Al vacancy on Al/Y-terminated D019 Al3Y(10-10), ideal cut, lowest-energy termination by RPBE + transition-state theory with r2SCAN vibrations (remark: the same calculation in r2SCAN missed its lab check on pure metals' adatoms) -> log10 D of the defect itself, not weighted by its concentration, in cm²/s at 300 °C along [001] -8.3, decimal logarithm of the thickness-weighted surface mass diffusivity δD in cm³/s at 100 °C, [001] direction, in the stoichiometric crystal -33.9, decimal logarithm of the thickness-weighted surface mass diffusivity δD in cm³/s at 300 °C, [001] direction, in the stoichiometric crystal -25.0, decimal logarithm of the thickness-weighted surface mass diffusivity δD in cm³/s at 400 °C, [001] direction, in the stoichiometric crystal -22.5
Cu adatom on fcc Cu(110), ideal cut by r2SCAN + transition-state theory with r2SCAN vibrations (remark: this method missed its lab check) -> log10 D of the defect itself, not weighted by its concentration, in cm²/s at 300 °C along [-110] -5.0, log10 surface mass diffusivity δD [cm³/s], [-110] direction, 100 °C -19.4, log10 surface mass diffusivity δD [cm³/s], [-110] direction, 300 °C -16.0, log10 surface mass diffusivity δD [cm³/s], [-110] direction, 400 °C -15.0
Al adatom on the Al/Lu-terminated (100) surface of Cu3Au-type Al3Lu, ideal cut, lowest-energy termination by PBEsol + transition-state theory with r2SCAN vibrations (remark: the same calculation in r2SCAN missed its lab check on pure metals' adatoms) -> log10 of the defect diffusivity in cm²/s at 300 °C -4.3, log₁₀ δD (surface mass transport, cm³/s, 100 °C, stoichiometric) -26.9, log₁₀ δD (surface mass transport, cm³/s, 300 °C, stoichiometric) -21.0, log₁₀ δD (surface mass transport, cm³/s, 400 °C, stoichiometric) -19.3
Ir surface vacancy on MnP-structured IrSi(010) with mixed Ir–Si termination, ideal cut by r2SCAN + transition-state theory with r2SCAN vibrations (remark: this method missed its lab check on pure metals' adatoms; the perfect crystal would probably distort at 0 K; a lower path may exist; this ideal face wouldn't be stable in equilibrium; the crystal distorts easily, so it may depend on the cell) -> log₁₀(D⊥ / cm² s⁻¹) of the defect at 300 °C, perpendicular to [100] -24.4
Cu surface vacancy on C2/m CuAl(20-1) with Al/Cu termination, ideal cut, cell with β = 125° by PBEsol + transition-state theory with r2SCAN vibrations (remark: the same calculation in r2SCAN missed its lab check on pure metals' adatoms; a lower path may exist; a lower form of the defect may exist; another, rearranged cut of this plane is lower; this ideal face wouldn't be stable in equilibrium) -> log₁₀(D⊥ / cm² s⁻¹) of the defect at 300 °C, perpendicular to [0-10] -12.1, base-10 logarithm of the surface mass-transport coefficient δD in cm³ s⁻¹ across [0-10] at 100 °C, stoichiometric material -28.7, base-10 logarithm of the surface mass-transport coefficient δD in cm³ s⁻¹ across [0-10] at 300 °C, stoichiometric material -21.4, base-10 logarithm of the surface mass-transport coefficient δD in cm³ s⁻¹ across [0-10] at 400 °C, stoichiometric material -19.3
HfSi2 (hafnium disilicide) [Cmcm], Hf_Si-V_Si pair by RPBE + transition-state theory with r2SCAN vibrations (remark: the same calculation in r2SCAN missed its lab check on diffusion in compounds) -> log10 of the defect diffusion coefficient along the c axis in cm²/s at 300 °C -11.5
Al8Mo3 [C2/m], Al_i center, cell with β = 101° by RPBE + transition-state theory with r2SCAN vibrations (remark: the same calculation in r2SCAN missed its lab check on diffusion in compounds; the barrier is too low for transition-state theory) -> lg D of the migrating defect in the [010] direction (b axis), D in cm² s⁻¹, 300 °C -3.4
Zr4Al3 [P6/mmm], Zr-Al divacancy by r2SCAN + transition-state theory with r2SCAN vibrations (remark: this method missed its lab check on diffusion in compounds; a lower path may exist; uses lower magnetic states in which it wasn't relaxed) -> log10 of the defect diffusion coefficient along the c axis in cm²/s at 300 °C -22.3
Si vacancy on the Si-terminated (011) surface of MnP-type RhSi, ideal cut, lowest-energy termination by RPBE + transition-state theory with r2SCAN vibrations (remark: the same calculation in r2SCAN missed its lab check on pure metals' adatoms) -> log₁₀(D⊥ / cm² s⁻¹) of the defect at 300 °C, perpendicular to [100] -15.1, base-10 logarithm of the surface mass-transport coefficient δD in cm³ s⁻¹ across [100] at 100 °C, stoichiometric material -44.8, base-10 logarithm of the surface mass-transport coefficient δD in cm³ s⁻¹ across [100] at 300 °C, stoichiometric material -32.3, base-10 logarithm of the surface mass-transport coefficient δD in cm³ s⁻¹ across [100] at 400 °C, stoichiometric material -28.9
NiSi (nickel monosilicide) [Pnma], V_Ni-V_Si divacancy by RPBE + transition-state theory with r2SCAN vibrations (remark: the same calculation in r2SCAN missed its lab check on diffusion in compounds) -> log10(D_defect,a / cm² s⁻¹) at 300 °C -9.8
Si atom adsorbed on Si–Zr-terminated C49-ZrSi2(001), ideal cut by PBEsol + transition-state theory with r2SCAN vibrations (remark: the same calculation in r2SCAN missed its lab check on pure metals' adatoms; this ideal face wouldn't be stable in equilibrium) -> log10 D of the defect itself, not weighted by its concentration, in cm²/s at 300 °C along [100] -5.0
ZrAl [Cmcm], interstitial Al by r2SCAN + transition-state theory with r2SCAN vibrations (remark: this method missed its lab check on diffusion in compounds) -> lg D of the migrating defect in the [010] direction (b axis), D in cm² s⁻¹, 300 °C -15.0